Calculated properties

aqueous conversion of [Cu(S2O3)(H2O)3] (square pyramidal, doublet, ligand bound by 1 S and 1 sulfuryl O) to [Cu(S2O3)(H2O)5] (octahedral, doublet, ligand bound by 1 S), balanced by liquid water; ligand, in any protonation state: thiosulfate by r2SCAN-D4/SMD//B3LYP-D4 with no outer waters (remark: not checked against measurements) → standard Gibbs energy change at 25 °C 16.0 kJ/mol
Al(CH₃)₂* dissociation into Al(CH₃)* and CH₃* on Ru(101̄1) by r2SCAN+rVV10//rev-vdW-DF2 (remark: the same calculation in rev-vdW-DF2 missed its lab check) → E_a from the adsorbed reactant 0.04 eV
gas-phase silylation reaction ZrCl₄ + SiHCl₃ → Zr(SiCl₃)Cl₃ + HCl by r2SCAN-D4//ωB97X-D3(BJ) (remark: not checked against measurements; the saddle lies below the separated products) → ΔH‡(298 K) relative to separated reactants on the singlet surface 181.5 kJ/mol
polar orthorhombic (Pca21) ZrO2 with Ba on 3.12% of the cation sites and compensating vacancies on 1.56% of the O sites, (001) film at -2% biaxial strain, one quasi-random Zr31BaO63 cell, uniform polarization reversal with oxygen crossing the cation planes, through Pbcm by LDA (remark: not checked against measurements) → switching barrier E_b 112.5 meV per formula unit, E_reversed − E_initial (dopants fixed in place) -0.1 meV per formula unit, c-axis spontaneous polarization, half the polarization change on switching 62.4 μC/cm²
bare, unpassivated amorphous InGaZnO₄, Cl atom (bonded to Ta, and to Zn of the surface) of intact adsorbed TaCl5, coverage 0.86 per nm² by PBEsol ΔSCF on r2SCAN+rVV10 geometries (remark: not checked against measurements; one small patch, and a learned potential made the glass; partly dissociated, with a bond stretched by over 18%; a bond of the surface opens) → Cl 2p3/2 binding energy shift vs. Ta-bonded Cl in gaseous TaCl₅ (Cl–Ta bond length 2.27 Å) -1.28 eV
gaseous IrS⁺, quintet, cation of: iridium monosulfide by B2GP-PLYP-D3(BJ)//ωB97X-D3(BJ) (remark: the singlet is spin-contaminated, so the true gap may differ much) → E_el(S = 0) − E_el(S = 2) 0.56 eV
polar orthorhombic (Pca21) HfO2 with Sm on 6.25% of the cation sites and compensating vacancies on 1.56% of the O sites, stress-free, one quasi-random Hf30Sm2O63 cell, uniform polarization reversal with the polar and spacer layers swapping roles by r2SCAN+rVV10 → average anion displacement relative to the cations 0.533 angstrom, effective charge per anion over the polarization reversal path -1.94 e
interstitial Na in amorphous SiOCN containing 11% H, charge +1, Fermi level at mid-gap, mean over cells' lowest sites by r2SCAN (remark: not checked against measurements; the glass is a bond-switching model; the glass settled further in some cells) → incorporation energy with respect to bulk Na -1.39 eV, solution energy relative to an isolated Na atom -2.47 eV